| formula | space group | theory | colour CIELAB (L*) | colour CIELAB (a*) | colour CIELAB (b*) | colour CIELAB (C*) |
|---|---|---|---|---|---|---|
| YCoGa5 | P4/mmm, No. 123 | DFT-r2SCAN | 79 | -1 | -6 | 6 |